DFT results

formula, space group, system, method, remark, highest optical phonon frequency at Γ [cm-1]
tetragonal Pb4SSe3, No. 123, uniaxial strain ε = -3% along [001], PET-OMat-S (machine-learned potential), without LO-TO splitting, 200
trigonal PbSi3, No. 156, -, PBE, without LO-TO splitting, 429
PbFeO2, P4/mmm, -, MACE-MPA-0 (machine-learned potential), doubtful: it relaxed to a cell whose proportions differ from the given one's by over 8%; without LO-TO splitting, 414
L12 Ga3Sc, No. 221, -, PBEsol, without LO-TO splitting, 255
MgZnS2, P-4m2, -, SevenNet-0 (machine-learned potential), without LO-TO splitting, 313
monoclinic V2MnCoO7, No. 5, -, SevenNet-l3i5 (machine-learned potential), without LO-TO splitting, 845
trigonal CoPd3Se2Te2, No. 156, -, MACE-MPA-0 (machine-learned potential), without LO-TO splitting, 173
cubic Be2C, No. 225, +1.6% equibiaxial strain in (110), PBEsol, without LO-TO splitting, 700
InTe, -, "isolated sheet, in-plane εxx = εyy = +1%", LDA, without LO-TO splitting, 209
TlCl, Cmcm, "+1% biaxial strain in the (100) plane, other dimensions held", PBEsol, without LO-TO splitting, 106
fluorite-type CoSi2, Fm-3m, "+1.6% biaxial strain in the (001) plane, other dimensions held", GFN1-xTB (tight binding), without LO-TO splitting, 310
trigonal B3NPAs, No. 156, -, PBEsol, without LO-TO splitting, 980